Task: estimate the r2SCAN result for BiPd₂Ba (Pnma).
Answer: mass per unit volume 9.06 g/cm³, formation energy ΔEcp relative to the most competing phases 3 meV per atom, atomization energy per atom 3.80 eV per atom and D(EF) 0.34 per eV per atom

Task: estimate the HSE06 result for SnCuNd₃S₇ (P6₃).
Answer: mass per unit volume 5.12 g/cm³ and formation energy ΔEcp relative to the most competing phases -29 meV per atom
Experimentally, it has a density of 5.267 g/cm³ (hexagonal, calculated from X-ray cell).

Q: What does r²SCAN+rVV10 give for fluorite-type CoSi2 (Fm-3m)?
A: The mass per unit volume is 5.12 g/cm³, the formation energy ΔEcp relative to the most competing phases is -82 meV per atom, the atomization energy per atom is 5.29 eV per atom and the D(EF) is 0.32 per eV per atom.
In the lab, CoSi2 (Fm-3m) shows a density of 4.95 g/cm³ (cubic) and a cohesive energy of 341.1 kcal/mol (latent heat of sublimation).

Task: estimate the r2SCAN result for KAuTl (Pnma).
Answer: mass per unit volume 8.35 g/cm³, formation energy ΔEcp relative to the most competing phases 2 meV per atom, atomization energy per atom 2.40 eV per atom and D(EF) 0.48 per eV per atom

Task: estimate the r2SCAN result for Cd₆Sr₁₁Sb₁₂ (C2/m).
Answer: mass per unit volume 5.41 g/cm³, formation energy ΔEcp relative to the most competing phases -3 meV per atom and atomization energy per atom 2.94 eV per atom

Task: estimate the r2SCAN result for spinel mercury chromium selenide.
Answer: mass per unit volume 6.49 g/cm³, formation energy ΔEcp relative to the most competing phases -31 meV per atom and atomization energy per atom 3.21 eV per atom

Q: What does r2SCAN give for TiCoGe (P-62m)?
A: The mass per unit volume is 7.28 g/cm³, the formation energy ΔEcp relative to the most competing phases is -16 meV per atom, the atomization energy per atom is 4.99 eV per atom and the D(EF) is 0.29 per eV per atom.

Task: estimate the r2SCAN result for Ir₄YB₄ (P4₂/nmc).
Answer: mass per unit volume 13.93 g/cm³, formation energy ΔEcp relative to the most competing phases 71 meV per atom, atomization energy per atom 6.93 eV per atom and D(EF) 0.37 per eV per atom

Q: What does r²SCAN+rVV10 give for CuAu-ordered InGaSb2 (P-4m2)?
A: The mass per unit volume is 5.64 g/cm³, the formation energy ΔEcp relative to the most competing phases is 17 meV per atom and the atomization energy per atom is 3.00 eV per atom.

Q: What does r2SCAN give for Ba₂TlSbO₆ (Fm3̄m)?
A: The mass per unit volume is 7.75 g/cm³, the formation energy ΔEcp relative to the most competing phases is 5 meV per atom and the atomization energy per atom is 4.68 eV per atom.

Q: What does r2SCAN give for Ti6ON2 (Pnnm)?
A: The mass per unit volume is 5.00 g/cm³, the formation energy ΔEcp relative to the most competing phases is 9 meV per atom, the atomization energy per atom is 6.13 eV per atom and the D(EF) is 0.35 per eV per atom.

Q: What does r2SCAN give for HfLaN₂ (R3̄m)?
A: The mass per unit volume is 10.02 g/cm³, the formation energy ΔEcp relative to the most competing phases is -10 meV per atom, the atomization energy per atom is 6.74 eV per atom and the D(EF) is 0.27 per eV per atom.

Task: estimate the r²SCAN+rVV10 result for CuPrS₂ (P2₁/c).
Answer: mass per unit volume 5.58 g/cm³ and formation energy ΔEcp relative to the most competing phases -35 meV per atom

Q: What does r2SCAN give for InPtLi₂ (F4̄3m)?
A: The mass per unit volume is 8.48 g/cm³, the formation energy ΔEcp relative to the most competing phases is -48 meV per atom, the atomization energy per atom is 3.44 eV per atom and the D(EF) is 0.34 per eV per atom.

Task: estimate the r²SCAN+rVV10 result for Zn₄CdSe₄S (Imm2).
Answer: mass per unit volume 5.24 g/cm³, formation energy ΔEcp relative to the most competing phases 13 meV per atom and atomization energy per atom 3.02 eV per atom

Q: What does r2SCAN give for HfBaN₂ (P4/nmm)?
A: The mass per unit volume is 7.97 g/cm³, the formation energy ΔEcp relative to the most competing phases is -115 meV per atom and the atomization energy per atom is 6.07 eV per atom.